Crystal & Symmetry & System & Functional & Remark & Result & observed \\
\hline
Co8 Mn1 & I4/mmm & (001) slab, 3.5 Å thick film & PBEsol & - & spin polarisation in the vicinity of the Fermi level -63.19 %; largest on-site spin moment 3.663 μB & - \\
ordered Mg$_{0.25}$Cd$_{0.75}$Se & P3m1 & neutral Cd vacancy defect (VCd) (site 3 of 3), 32-site supercell & r2SCAN & - & average outward movement of the atoms coordinating the defect site -0.141 Å; maximum host-atom displacement 0.267 Å & - \\
InSiTe3 & P-31m & - & MS1 & - & theoretical width of the largest electronic gap close to E$_{F}$ 0.482 eV; theoretical HOMO-LUMO gap 0.482 eV & - \\
niobium disulphide & R3m & two-dimensional (2D) nanosheet, layer number N = 1 & TM & - & vacuum work function 5.32 eV & - \\
ZrPtCuAl & F-43m & neutral Al vacancy, 32-atom cell & r2SCAN & - & average outward movement of the atoms coordinating the defect site -0.310 Å; maximum host-atom displacement 2.770 Å & - \\
Co1 Si4 & P3$_{1}$21 & Ge on the Si site (GeSi) (site 2 of 3), 1/24 substitution & PBEsol & - & average DOS within approximately ±0.4 eV of the Fermi level 0.238 states/eV per atom & - \\
fcc gold & - & (11$\bar{2}$0) slab, 10.3 Å thick film & PET-OMat-S (machine-learned potential) & - & surface energy 0.85 J m⁻² & Au (fcc, Fm-3m): mean surface energy = 1.4 J/m² (solid surface tension) \\
YSc3Al2N6 & C2/m & neutral Sc vacancy (site 1 of 2), 36-atom cell & r2SCAN & - & average outward movement of the atoms coordinating the defect site 0.106 Å; maximum host-atom displacement 0.160 Å & - \\
Al1 Sb1 Te3 & P2$_{1}$/m & (010) slab, 6.1 Å thick film & SCAN & doubtful: it includes the strain energy of another functional's geometry & surface energy 0.27 J m⁻² & - \\
hexagonal WSi2 & P6222 & Tl substituting for Si, 1 in 18 & r2SCAN & - & substitutional energy 3.64 eV & - \\
Nb1 S10 Sn3 Ti1 & P3m1 & neutral S vacancy defect (VS) (site 8 of 10), 45-site supercell & HSE06+D3(BJ) & - & average DOS within approximately ±0.4 eV of the Fermi level 0.245 states/eV per atom & - \\
potassium indium double tungstate & P$\bar{3}$m1 & neutral O vacancy defect (VO) (1-fold site), 36-atom cell, chemical potentials of the pure elements & PBEsol & - & defect formation enthalpy ΔH$_{f}$ 4.87 eV & - \\
Nb1 Pt1 S2 Te2 & - & two-dimensional (2D) nanosheet & LDA & doubtful & vacuum work function 4.73 eV & - \\
CdI2 & P-3m1 & sheet, 4 layers & r2SCAN+D3(BJ) & - & ionization potential 6.61 eV & - \\
Ga4 Hg1 Sb4 Se1 & Cm & Sn on the Sb site (SnSb) (site 4 of 4), 1/12 substitution & PET-MAD-S 1.6 (machine-learned potential) & - & substitutional energy 0.66 eV & - \\
Ag2 Sc2 Se3 Sr2 Te3 & Amm2 & - & HSE06 & - & strong optical absorption onset E$_{onset}$ at 10 μm⁻¹ 2.506 eV; reflectance at 589 nm 28.07 %; real refractive index (589 nm) 3.251; k at 589 nm 0.086; real refractive index (193 nm) 1.981; k at 193 nm 1.854 & - \\